formula	space group	system	experiment	theory	remark	VBM depth below vacuum [eV]
AlInN2(110)	I-42d, No. 122	film thickness 5.0 Å	-	GGA-PBEsol	-	5.1
Ruddlesden-Popper Ba2PbO4	I4/mmm	(001) surface, 6.7 Å film	-	HSE06@PBE	-	4.6
Ge2SeS	-	2D form	-	LDA+SOC	-	4.9
Cs3HBr2	P-6m2	(11-20) surface, 4.9 Å film	-	GGA-PBE	-	3.9
4H-SiC(10-10)	-	H-terminated 10.7 Å slab	-	PW91	-	5.1
TiO2(010)	Pnma, No. 62	film thickness 7.5 Å	TiO2 (phase not stated): ionisation energy = 7.3 eV	GGA-PBEsol	-	7.8
Al2CO	P-6m2	(11-20) surface, 3.4 Å film	-	LDA	-	5.7
Pb3SSeTe(11-20)	P3m1, No. 156	film thickness 4.3 Å	-	PW91	-	4.8
CuAlI4	C2/m	sheet, 3 layers	-	optB86b-vdW	-	4.9
Sn2S3Se	Imm2	(110) surface, 5.2 Å film	-	PW91	-	5.5
zinc-blende BP	F-43m	(110) surface, 8.0 Å film	-	revPBE	-	5.6
MoSTe	P-3m1, No. 164	2D form, 3-layer slab	-	HSE	doubtful	4.0